Simulation summary

ωB97M-V//ωB97X-D3(BJ) gives gaseous RuF2Cl (name: chlorodifluororuthenium) a contribution of ruthenium 4d atomic orbitals to the molecular orbital holding the excess electron in the relaxed anion of 81 %, a contribution of ruthenium 5s atomic orbitals to the molecular orbital holding the excess electron in the relaxed anion of 13 % and an RMS radius of the excess-electron orbital in the relaxed anion of 1.2 Å.